compound & symmetry & system & method & remark & total spin-up minus spin-down population of the Hf atoms [electrons] & total spin-up minus spin-down population of the Mg atoms [electrons] & total spin-up minus spin-down population of the O atoms [electrons] & total spin-up minus spin-down population of the Si atoms [electrons] \\
\hline
o-hafnia & Pca21 & Mg-for-Hf substitution adjacent to a Si-for-Hf substitution (Mg_{Hf}–Si_{Hf}), charge -1, spin 1/2, about C1 symmetry & r2SCAN on HSE06 geometries & this charge is never the stable one; the electron may be partly the host's own & -0.01 & 0.00 & 1.02 & -0.01 \\